Within r2SCAN, Bi-doped Ge (Fd-3m, 8.1×10²⁰ cm⁻³, 1.85 at.% substitutional Bi) (neutral dopants in a periodic supercell, undoped r2SCAN lattice parameters, without SOC, CBM taken at L) (remark: not checked against measurements) is found to have an energy of the Γ valley above the CBM (undoped) of -0.062 eV, a change in Γ-valley energy upon doping, measured from the conduction band edge of -0.024 eV, an energy above the CBM of the electron valley 0.81 of the way from the zone center to X, without doping of 0.346 eV and a doping-induced shift of the conduction band valley at 0.81 of the way from Γ to X relative to the band edge of -0.025 eV.
Within LAK on r2SCAN geometries, Tl-doped Ge (Fd-3m, 3.4×10²⁰ cm⁻³, 0.781 at.% substitutional Tl) (neutral dopants in a periodic supercell, undoped r2SCAN lattice parameters, without SOC, CBM taken at L) (remark: not checked against measurements) is found to have an energy of the Γ valley above the CBM (undoped) of 0.032 eV, a change in Γ-valley energy upon doping, measured from the conduction band edge of -0.005 eV, an energy above the CBM of the electron valley 0.81 of the way from the zone center to X, without doping of 0.300 eV and a doping-induced shift of the conduction band valley at 0.81 of the way from Γ to X relative to the band edge of 0.002 eV.
Within HSE06 on r2SCAN geometries, Ge (Fd-3m) with Sb on 0.781% of the Ge sites (3.4×10²⁰ cm⁻³) (periodic array of neutral dopants, at the undoped r2SCAN lattice, no spin-orbit coupling, conduction band edge taken at L) (remark: not checked against measurements) is found to have an energy of the Γ valley above the CBM (undoped) of -0.041 eV, a change in Γ-valley energy upon doping, measured from the conduction band edge of 0.009 eV, an energy above the CBM of the electron valley 0.81 of the way from the zone center to X, without doping of 0.322 eV and a doping-induced shift of the conduction band valley at 0.81 of the way from Γ to X relative to the band edge of -0.002 eV.
Te-doped Ge (Fd-3m, 3.4×10²⁰ cm⁻³, 0.781 at.% substitutional Te) (neutral dopants in a periodic supercell, undoped r2SCAN lattice parameters, without SOC, CBM taken at L) was studied in HSE06 on r2SCAN geometries (remark: not checked against measurements; dopant states pin the Fermi level, so the carrier count is an estimate), where its energy of the Γ valley above the CBM (undoped) equals -0.041 eV, its change in Γ-valley energy upon doping, measured from the conduction band edge equals 0.027 eV, its energy above the CBM of the electron valley 0.81 of the way from the zone center to X, without doping equals 0.322 eV and its doping-induced shift of the conduction band valley at 0.81 of the way from Γ to X relative to the band edge equals -0.051 eV.
Within r2SCAN, P-doped Ge (Fd-3m, 2.0×10²⁰ cm⁻³, 0.463 at.% substitutional P) (neutral dopants in a periodic supercell, undoped r2SCAN lattice parameters, without SOC, CBM taken at L) (remark: not checked against measurements) is found to have an energy of the Γ valley above the CBM (undoped) of -0.062 eV, a change in Γ-valley energy upon doping, measured from the conduction band edge of -0.031 eV, an energy above the CBM of the electron valley 0.81 of the way from the zone center to X, without doping of 0.346 eV and a doping-induced shift of the conduction band valley at 0.81 of the way from Γ to X relative to the band edge of 0.003 eV.
Within r2SCAN, P-doped Ge (Fd-3m, 6.8×10²⁰ cm⁻³, 1.56 at.% substitutional P) (neutral dopants in a periodic supercell, undoped r2SCAN lattice parameters, without SOC, CBM taken at L) (remark: not checked against measurements) is found to have an energy of the Γ valley above the CBM (undoped) of -0.062 eV, a change in Γ-valley energy upon doping, measured from the conduction band edge of -0.019 eV, an energy above the CBM of the electron valley 0.81 of the way from the zone center to X, without doping of 0.346 eV and a doping-induced shift of the conduction band valley at 0.81 of the way from Γ to X relative to the band edge of 0.007 eV.
Bi-doped Ge (Fd-3m, 3.4×10²⁰ cm⁻³, 0.781 at.% substitutional Bi) (neutral dopants in a periodic supercell, undoped r2SCAN lattice parameters, without SOC, CBM taken at L) was studied in r2SCAN (remark: not checked against measurements), where its energy of the Γ valley above the CBM (undoped) equals -0.062 eV, its change in Γ-valley energy upon doping, measured from the conduction band edge equals 0.012 eV, its energy above the CBM of the electron valley 0.81 of the way from the zone center to X, without doping equals 0.346 eV and its doping-induced shift of the conduction band valley at 0.81 of the way from Γ to X relative to the band edge equals 0.000 eV.
Within r2SCAN, C-doped Ge (Fd-3m, 2.0×10²⁰ cm⁻³, 0.463 at.% substitutional C) (neutral dopants in a periodic supercell, undoped r2SCAN lattice parameters, without SOC, CBM taken at L) (remark: not checked against measurements) is found to have an energy of the Γ valley above the CBM (undoped) of -0.061 eV, a change in Γ-valley energy upon doping, measured from the conduction band edge of -0.123 eV, an energy above the CBM of the electron valley 0.81 of the way from the zone center to X, without doping of 0.346 eV and a doping-induced shift of the conduction band valley at 0.81 of the way from Γ to X relative to the band edge of 0.022 eV.